Simulation summary

| compound | space group | case | theory | remark | result |
|---|---|---|---|---|---|
| LiTaIrAl | F-43m | +1.5% biaxial strain in the (001) plane | r2SCAN+D3(BJ) | without LO-TO splitting | highest Γ-point phonon frequency 461 cm⁻¹ |
| cubic dipotassium hexafluorotitanate | Fm-3m, cubic | - | PET-MAD-S 1.6 (machine-learned potential) | - | heat of formation -3.54 eV/atom |
| hexagonal Ti6ZnTe2 | P-62m, hexagonal | - | SG4 | doubtful: the average over energy may be far from the value at the Fermi level itself, and can even change the other way | density of electronic states g(E) within roughly 0.2 eV on either side of the Fermi level 0.852 states/eV per atom |
| IrCu2Ga | P4/mmm | - | SCAN | - | density of electronic states g(E) within roughly 0.2 eV on either side of the Fermi level 0.294 states/eV per atom; mean Fermi velocity ⟨v_F⟩ 6.372 10⁵ m/s |